Crystal & Space group & System & Functional & Remark & net spin moment [μB/atom] & measured \\
\hline
rhombohedral Mn3MoS8 & R-3m & - & TM & - & 0.83 & - \\
tetragonal TaFeRu2 & P4/mmm & - & DFT (PBEsol) & - & 0.44 & - \\
CrPd3 & Pm-3m & on the lattice of CrRh3 & rVV10 & - & 0.62 & - \\
rhombohedral Ba2OsBiO6 & R-3 & uniaxial [1-100] strain of +1.5%, laterally clamped & HSE06 hybrid DFT & not the ground state & 0.30 & - \\
Ru2W3CN4 & P3m1 & - & AM05 & - & 0.02 & - \\
tetragonal MnNbPt2 & P4/mmm & - & MS-B86bl & - & 0.48 & - \\
L12 Mn3Ge & Pm-3m & - & DFT (PBEsol) & - & 1.25 & Mn3Ge (D0_22, I4/mmm): saturation moment per atom = 0.23 μB (298 K, composition Mn3.4Ge) \\
cubic NiPd2Zn & Fm-3m & lattice fixed to that of NiAu2Zn & HSE06 hybrid DFT & - & 0.27 & - \\
triclinic copper metavanadate (CuV2O6) & P-1 & - & TPSSh & - & 0.11 & - \\
tetragonal Sr2CoAuO & P4/mmm & - & r²SCAN+SOC & - & 0.20 & - \\
tetragonal Cs2MoOBr5 & I4mm & under biaxial strain of +1.5% in the (001) plane & r2SCAN meta-GGA & - & 0.11 & - \\
rhombohedral CoNi3 & R-3m & under biaxial strain of +2.4% in the (0001) plane & HISS & doubtful: it relaxed to a cell whose proportions differ from the given one's by over 8% & 1.20 & unstrained Co0.25Ni0.75 (alloy, Fm-3m): saturation moment per atom = 0.89 μB \\